r²SCAN+rVV10 gives Gd2NBr3 (P-1, #2) (at T = 600 K) an a-axis lattice thermal conductivity of 0.49 W/m-K, a lattice thermal conductivity κl in the b direction of 0.53 W/m-K and a lattice thermal conductivity κl in the c direction of 0.72 W/m-K.
r²SCAN+rVV10 and r²SCAN predicts that InYSe3 (P3m1, #156) has a square of the largest thickness-shear coupling factor k of 4.2 %, a largest thin-film piezoelectric coefficient e31,f of 0.19 C m⁻² and a maximum thin-film energy harvesting figure of merit of 0.32 GPa.
r²SCAN+rVV10 predicts that NH4NaPO3F·H2O (Pc, #7) has an isochoric specific heat capacity (298 K) of 1.15 J/g·K.
r²SCAN+rVV10 gives potassium lanthanum sulfide (R-3m, #166) (at T = 600 K) a phonon frequency at 50% of cumulative κ_lat (grain size 100 nm) of 71 cm⁻¹ and a phonon frequency at 90% of cumulative κ_lat (grain size 100 nm) of 123 cm⁻¹.
r2SCAN predicts that ZnO (P3m1) has a mean on-site interatomic force constant (IFC) for Zn of 176 N/m and a mean on-site interatomic force constant (IFC) for O of 205 N/m.
r2SCAN gives YSc5N6 (C2/m) a square root of the per-axis mean-square displacement (MSD) of Y at 0 K of 0.032 Å, a square root of the per-axis mean-square displacement (MSD) of Sc at 0 K of 0.040 Å and a square root of the per-axis mean-square displacement (MSD) of N at 0 K of 0.053 Å.
r²SCAN + spin-orbit coupling gives electron carriers in Y3NTe3 (P21/c, #14) a thermoelectric power at 600 K and a carrier density of 1e+18 cm⁻³ of -660 uV/K, a thermoelectric power at 600 K and a carrier density of 1e+19 cm⁻³ of -462 uV/K, a thermoelectric power at 600 K and a carrier density of 1e+20 cm⁻³ of -268 uV/K and a thermoelectric power at 600 K and a carrier density of 1e+21 cm⁻³ of -99 uV/K.
r2SCAN predicts that Cu6La4CaS10 (P-1, #2) has a total (electronic + ionic) dielectric constant of 18.
HSE06 + spin-orbit coupling predicts that electrons in wurtzite InN (P63mc) has a thermoelectric power at 900 K and a carrier density of 1e+18 cm⁻³ of -287 uV/K and a thermoelectric power at 900 K and a carrier density of 1e+19 cm⁻³ of -144 uV/K.
r2SCAN predicts that BaCu2F8 (C2) has a heat of formation of -2.3 eV per atom.
r²SCAN+rVV10 gives ZnSiP (Cm) (at 600 K) a κL along a in a single 100 nm grain of 5.2 W/m-K, a lattice contribution to the thermal conductivity along b within one grain of size 100 nm of 6.6 W/m-K and a phonon thermal conductivity in the c direction inside one 100 nm grain of 1.2 W/m-K.
r2SCAN predicts that ordered ZnSe0.5S0.5 (P3m1, #156) (remark: signs depend on the cell's orientation) has a piezoelectric modulus e15 of 0.07 C m⁻², a piezoelectric modulus e22 of -0.07 C m⁻², a piezoelectric modulus e31 of 0.09 C m⁻² and a piezoelectric modulus e33 of -0.11 C m⁻².
r²SCAN+U predicts that Mn3Sr4O8Cl2 (I4/mmm, #139) has a total magnetic moment per atom of 0.0 Bohr magnetons per atom.
r2SCAN predicts that Rh3Zr5 (P63/mcm, #193) has a plasma frequency ωp of 2.8 eV, an rms electron speed at EF of 0.27 ×10⁶ m/s, a spin-summed density of states at the Fermi energy of 0.83 per eV per atom, a λ of 1.24, a λtr of 1.26 and a λtr-weighted median phonon energy of 7.5 meV.
r2SCAN predicts that Ni7CoSi8 (P-1, #2) (at T = 600 K) has a 100 × F_cubic/F_harmonic at classical thermal displacements of 24 and a percent of heat-carrying phonon scattering due to four-phonon processes of 5.
HSE06 predicts that wurtzite cadmium telluride has a high-frequency dielectric constant ε∞ of 6.88, a refraction index of 2.62, a birefringence δ of 0.021, a normal-incidence reflectance below the band gap of 0.201 and an electronic polarizability of 11.0 Å³ per formula unit. In experiments on CdTe (F-43m), the electronic permittivity is 7.2 (optical dielectric constant) and the refractive index is 2.7 (at 3000 nm).